First-principles data

transition-state theory on rev-vdW-DF2//r2SCAN+rVV10 predicts that the reaction O-W(NtBu)2(NMe2)* + H2O → O-W(NtBu)2(OH)* + HNMe2 (co-reactant's ligand exchange; following O-H* + W(NtBu)2(NMe2)2 → O-W(NtBu)2(NMe2)* + HNMe2; the grafted W is bonded to one O of the surface) on low-cristobalite SiO₂(101) with 4.9 single silanol groups per square nanometre (1.63 nm² slab cell) (remark: r2SCAN+rVV10 missed its lab check on barriers; the products lie above the transition state) has a log₁₀ of the rate of crossing the barrier from the gas, per free site, in s⁻¹, at p = 1 Torr and T = 100 °C of 2.7, a log₁₀ of the rate of crossing the barrier from the gas, per free site, in s⁻¹, at p = 1 Torr and T = 200 °C of 2.3, a log₁₀ of the rate of crossing the barrier from the gas, per free site, in s⁻¹, at p = 1 Torr and T = 300 °C of 2.1, a log₁₀ of the rate of crossing the barrier from the gas, per free site, in s⁻¹, at p = 1 Torr and T = 400 °C of 1.9, a log10(k/s⁻¹) from the adsorbed state at 100 °C of 5.0 and a log10(k/s⁻¹) from the adsorbed state at 200 °C of 6.4.